First-principles data

Crystal & Case & Theory & Remark & Result \\
\hline
step in which adsorbed Ru(OH)F₄ and adsorbed H react to give adsorbed RuF₄ and adsorbed H₂O on Ru(0001) & - & harmonic transition-state theory on RPBE//rev-vdW-DF2 & the saddle is only one stage's, and another may be higher; DFT didn't follow the whole path & log10 of the site-normalized forward rate constant in s⁻¹ at unit coverages, 200 °C 1.4; log10 of the site-normalized forward rate constant in s⁻¹ at unit coverages, 300 °C 3.5; log10 of the site-normalized forward rate constant in s⁻¹ at unit coverages, 400 °C 5.1; lg(k$_{rev}$/s⁻¹) at 300 °C, site-normalised, unit coverages 4.8 \\
H abstraction from adsorbed BH$_{2}$OC(CF$_{3}$)(CHC(CF$_{3}$)(O)), giving BHOC(CF$_{3}$)(CHC(CF$_{3}$)(O))* + H*, on Rh(211) & - & harmonic transition-state theory on optB88-vdW//rev-vdW-DF2 & the same calculation in rev-vdW-DF2 missed its lab check on barriers & log₁₀ of the forward rate constant k$_{f}$ (s⁻¹) at 200 °C 11.0; log₁₀ of the forward rate constant k$_{f}$ (s⁻¹) at 300 °C 11.5; log₁₀ of the forward rate constant k$_{f}$ (s⁻¹) at 400 °C 11.8; lg(k$_{rev}$/s⁻¹) at 300 °C, site-normalised, unit coverages 8.0; log10 of the reactive sticking coefficient at 300 °C 0.0 \\
bimolecular surface reaction of MoO$_{2}$Br$_{2}$ and BH$_{2}$ adsorbates to MoO$_{2}$Br and BH$_{2}$Br adsorbates on the (110) face of molybdenum & - & harmonic transition-state theory on optB88-vdW//rev-vdW-DF2 & the same calculation in rev-vdW-DF2 missed its lab check on barriers & log10 of the site-normalized forward rate constant in s⁻¹ at unit coverages, 200 °C 1.7; log10 of the site-normalized forward rate constant in s⁻¹ at unit coverages, 300 °C 3.7; log10 of the site-normalized forward rate constant in s⁻¹ at unit coverages, 400 °C 5.0; lg(k$_{rev}$/s⁻¹) at 300 °C, site-normalised, unit coverages 11.1 \\
splitting of adsorbed MoF$_{3}$ into adsorbed MoF$_{2}$ and one fluorine adatom on the silicon-terminated (10$\bar{1}$1) plane of hexagonal MoSi$_{2}$ & - & harmonic transition-state theory on r2SCAN+rVV10//rev-vdW-DF2 & the same calculation in rev-vdW-DF2 missed its lab check on barriers; the surface itself rearranges; a bond is so stretched that an adsorbate may be little more than its pieces; the saddle has no imaginary mode on a rigid slab; the barrier may be too low, as DFT didn't follow the whole path; the barrier may be far too high, as the path may not begin at the reactant's lowest pose; the path may not begin at the reactant's pose & log₁₀ of the forward rate constant k$_{f}$ (s⁻¹) at 200 °C 2.9; log₁₀ of the forward rate constant k$_{f}$ (s⁻¹) at 300 °C 4.6; log₁₀ of the forward rate constant k$_{f}$ (s⁻¹) at 400 °C 5.8 \\
the reaction Al(acac)* → Al* + acac* on Al/Co-terminated CoAl(110) & acac: acetylacetonate & harmonic transition-state theory on rev-vdW-DF2 & this method missed its lab check on barriers & log₁₀ of the forward rate constant k$_{f}$ (s⁻¹) at 200 °C -6.1; log₁₀ of the forward rate constant k$_{f}$ (s⁻¹) at 300 °C -2.8; log₁₀ of the forward rate constant k$_{f}$ (s⁻¹) at 400 °C -0.6; lg(k$_{rev}$/s⁻¹) at 300 °C, site-normalised, unit coverages 6.4 \\
step in which adsorbed IrCl₃ and adsorbed H react to give adsorbed IrCl₂ and adsorbed HCl on Ir(111) & - & harmonic transition-state theory on RPBE//rev-vdW-DF2 & only an estimate, as no saddle converged & log10 of the site-normalized forward rate constant in s⁻¹ at unit coverages, 200 °C 4.5; log10 of the site-normalized forward rate constant in s⁻¹ at unit coverages, 300 °C 6.2; log10 of the site-normalized forward rate constant in s⁻¹ at unit coverages, 400 °C 7.4 \\
surface step H$_{2}$O* + F* ⟶ HF* + OH* on θ-CuAl$_{2}$(001) terminated by Al & - & harmonic transition-state theory on RPBE//rev-vdW-DF2 & a lower minimum lies just before the saddle & log10 of the site-normalized forward rate constant in s⁻¹ at unit coverages, 200 °C 6.0; log10 of the site-normalized forward rate constant in s⁻¹ at unit coverages, 300 °C 7.3; log10 of the site-normalized forward rate constant in s⁻¹ at unit coverages, 400 °C 8.3 \\
splitting of chemisorbed SiBrI into adsorbed SiBr and an iodine adatom on Si-terminated C54-type TiSi$_{2}$(111) & - & harmonic transition-state theory on r2SCAN+rVV10//rev-vdW-DF2 & the same calculation in rev-vdW-DF2 missed its lab check on barriers; no saddle, as the path falls straight to the products & log₁₀ of the forward rate constant k$_{f}$ (s⁻¹) at 200 °C 8.3; log₁₀ of the forward rate constant k$_{f}$ (s⁻¹) at 300 °C 9.1; log₁₀ of the forward rate constant k$_{f}$ (s⁻¹) at 400 °C 9.7; lg(k$_{rev}$/s⁻¹) at 300 °C, site-normalised, unit coverages 8.1 \\
SiF$_{3}$I* → SiF$_{3}$* + I* on the Ni/Si-terminated NiSi(010) surface (lattice parameters b < a < c) & - & harmonic transition-state theory on r2SCAN+rVV10//rev-vdW-DF2 & the same calculation in rev-vdW-DF2 missed its lab check on barriers & log₁₀ of the forward rate constant k$_{f}$ (s⁻¹) at 200 °C 9.3; log₁₀ of the forward rate constant k$_{f}$ (s⁻¹) at 300 °C 9.8; log₁₀ of the forward rate constant k$_{f}$ (s⁻¹) at 400 °C 10.2; lg(k$_{rev}$/s⁻¹) at 300 °C, site-normalised, unit coverages -3.1; log10 of the reactive sticking coefficient at 300 °C -2.6 \\